N12 predicts that Cd3SnSe4(100) surface (I-42m, tetragonal) (15.6-Å-thick slab) has a calculated band gap of 0.1 eV.

GGA-PBEsol gives the neutral La vacancy in La2RhNi8Al (Cmmm, orthorhombic) (36-atom supercell, elemental reference states) an E_f of 4.9 eV.